First-principles data

1. amorphous SiO2 surface bearing 4.1 OH groups per nm², reaction O-H* + WF6 → O-WF5* + HF at a full inhibitor layer of bis(dimethylamino)dimethylsilane (bound by SiMe2(NMe2)2 + H* → SiC4H12N* + C2H7N; 2.1 per nm²), less one molecule per cell,, 1.45 nm² supercell, gas pressure 10 Pa: transition-state theory on optB88-vdW//r2SCAN+rVV10 (remark: not checked against measurements; one patch of a glass that a learned potential made; the reference layer relaxed to a lower form; the slab has a lower form; with estimated vibrations) log₁₀ of the net reaction rate per surface site (s⁻¹) at 250 °C, side reactions ignored -6.3, log₁₀ of the net reaction rate per surface site (s⁻¹) at 400 °C, side reactions ignored -5.0, log₁₀ of the net reaction rate per surface site (s⁻¹) at 550 °C, side reactions ignored -4.2